First-principles data

Crystal; Case; Functional; Remark; C_Q(⁷¹Ga) [MHz]
a-InGaZnO4 at a low density of 4.75 g/cm³; Ga atom (bonded to 4 O at 1.80 to 1.85 Å), melt-quench model no. 3, without defects; HSE06 on r2SCAN geometries; "such values missed their lab check; a learned potential made the glass"; 15.7
amorphous Ga2O3; "Ga atom (bonded to 5 O; 3.86 Å from the defect) at interstitial H (charge +1; as a hydroxyl; nearest metals Ga at 2.3 Å, Ga at 2.4 Å, Ga at 2.4 Å, Ga at 2.8 Å and Ga at 3.0 Å)"; LAK on r2SCAN geometries; "such values missed their lab check; a learned potential made the glass"; -19.7